DFT results

DFT (r2SCAN) gives Mg2ZrZn6 (P6/mmm) a hyperbolic bandwidth of 0.00 eV and an average imaginary part of the interband relative permittivity (800–2500 nm) of 46.
DFT (r2SCAN) gives ScZr4N (C2/c) a rigidity modulus of 53.9 GPa, a Young's modulus of 138 GPa, a Poisson ratio (ν) of 0.28, a D_calc of 5.77 g/cm3, a hydrostatic bulk modulus of 103 GPa and an elastic anisotropy (universal index) of 0.35.
DFT (r2SCAN) predicts that YRhSi3 (I4mm) has a density of states at the Fermi energy of 0.29 per eV per atom.
DFT (r2SCAN) predicts that Ag6AuZn5 (Immm) has a CIELAB lightness L* of 88, a CIE a* of 4, a color parameter b* of 4 and a chroma C* of 6.
r²SCAN+rVV10 predicts that TbTmGeCl2 (P3m1) has a splitting of the top two valence bands of 0.00 eV.
DFT (r2SCAN) gives Ru2TaSn (I4/mmm) a volume of 16.0 Å³/atom.
DFT (r2SCAN) gives BaRhIn4 (Pmma) a hyperbolic bandwidth of 0.00 eV and an average imaginary part of the interband relative permittivity (800–2500 nm) of 32.
DFT (r2SCAN) gives ordered PdIn0.75Ga0.25 (R3) a rigidity modulus of 38.4 GPa, a Young's modulus of 105 GPa, a Poisson ratio (ν) of 0.36, a D_calc of 10.2 g/cm3, a hydrostatic bulk modulus of 126 GPa and an elastic anisotropy (universal index) of 0.26.
DFT (r2SCAN) predicts that La2MgAl7 (P-4m2) has an intraband plasma frequency of 3.98 eV, a root mean square (RMS) electron velocity on the Fermi surface of 4.75 ×10⁵ m/s, a resistivity–mean free path product (ρλ) of 16.2 ×10⁻¹⁶ Ω m², a lowest Drude plasma frequency of 3.75 eV, a highest plasma frequency ωp in any direction of 4.41 eV and a product of bulk resistivity and mean free path (ρ0λ) along the optimal axis of 12.9 ×10⁻¹⁶ Ω m².
DFT (r2SCAN) predicts that Ba2Cu4SnSb3 (P-4m2) has a tin 5p occupation number per atom of 3.1, a centre of gravity of the occupied Sn 5p states with respect to the Fermi energy of -2.76 eV, an antimony 5s occupation number per atom of 1.7, a centre of gravity of the occupied Sb 5s states with respect to the Fermi energy of -9.45 eV, an antimony 5p occupation number per atom of 4.2 and a centre of gravity of the occupied Sb 5p states with respect to the Fermi energy of -2.82 eV.
DFT (r2SCAN) gives LiN (Immm) a nitrogen 2p occupation number per atom of 3.8 and a centre of gravity of the occupied N 2p states with respect to the Fermi energy of -6.02 eV.
DFT (r2SCAN) gives Sc5MgAs6 (C2/m) a real part ε1 of the complex permittivity for 633 nm light of 6.4 and an Im(ε) at 633 nm of 12.